First-principles data

Within RPBE, Zr substituting for Al at the Σ3 (111)[1-10] symmetric tilt grain boundary in CsCl-type RhAl (one solute atom per 0.61 nm²) (remark: not checked against measurements) is found to have a segregation energy from a substitutional site in bulk RhAl (negative if bound) (most stable site) of -0.28 eV.